Formula, Space group, Case, Functional, Remark, Result
Ir5RhAl6, "Cmmm, orthorhombic", "neutral N_i center, 36-atom simulation cell", MS-B86bl, -, density of states N(E) averaged over approximately EF ± 0.4 eV 0.260 states/eV per atom
FrYPo2, "P6_3/mmc, hexagonal", "I_Po center, with 25% iodine", HSE12s, "doubtful: the moment doesn't fit the electron count, so bands are partly filled on this k-mesh", theoretical largest Eg near the Fermi energy 1.149 eV; theoretical electronic gap between occupied and empty levels 0.000 eV; total magnetization of the cell 0.556 Bohr magnetons; largest on-site spin moment 0.256 Bohr magnetons
Mg4PtPdGe2, P-6m2, "(11-20) surface, 10.9 Å film", r²SCAN, -, work function Φ 4.18 eV
Ca2AgAu3Ge2S4Se4, "P2, monoclinic", -, HSE06, -, cell volume per atom 26.4 Å3/atom
titanium triselenide, "P2_1/m, monoclinic", -, HSE06+D3, -, cell volume per atom 21.6 Å3/atom
MgYZn, "P31m, trigonal", "Cd_Mg center, 1/9 substitution", HSE06, doubtful: it includes the strain energy of another functional's geometry, substitutional energy -0.34 eV
Hf4Fe(100) surface, "I4/m, tetragonal", film 3.8 angstroms in thickness, r2SCAN+rVV10, -, density of states N(E) averaged over approximately EF ± 0.2 eV 0.786 states/eV per atom; spin polarization near the Fermi level -31.64 %; largest on-site spin moment 2.791 Bohr magnetons
Sc3GaAlN5(010) surface, "Imm2, orthorhombic", film 6.6 angstroms in thickness, r2SCAN+D3(BJ)-ATM, -, E_vac − E_VBM 4.16 eV
Cd2OSe, "I-42d, tetragonal", "Ag_Cd center, 1/16 substitution", HSE06, -, total magnetization of the cell 1 Bohr magnetons; largest on-site spin moment 0.251 Bohr magnetons
LaAuSn, F-43m, "(110) surface, 7.3 Å film", HSE06, -, work function Φ 3.76 eV
SrMg5In2, "Immm, orthorhombic", "neutral Mg_In center, 24-atom simulation cell", GGA-PBEsol, doubtful: it relaxed to a cell whose proportions differ from the given one's by over 8%, density of states N(E) averaged over approximately EF ± 0.4 eV 0.405 states/eV per atom
Ba3ScFe2O9, "P-3m1, trigonal", "neutral Va_Ba center (site 2 of 2), 30-atom cell, μi = μi(pure element)", GGA-PBEsol, -, formation enthalpy 7.82 eV
CeAl2Ge2, P-3m1, "(10-11) surface, 9.7 Å film", r²SCAN, doubtful: it includes the strain energy of another functional's geometry, surface energy γ 0.79 J/m^2
Mo2P3As, "Cm, monoclinic", "neutral As_P center (next to 1 As and 4 Mo), 36-atom simulation cell", GGA-PBEsol, -, density of states N(E) averaged over approximately EF ± 0.4 eV 0.190 states/eV per atom
YSc2Al, P4mm, "(110) surface, 9.4 Å film", BEEF-vdW, -, work function Φ 3.34 eV
TaRuPtPd, "Pmmm, orthorhombic", "neutral Pd_Pt center, 32-atom cell, μi = μi(pure element)", HSE06, doubtful: it includes the strain energy of another functional's geometry, formation enthalpy 0.55 eV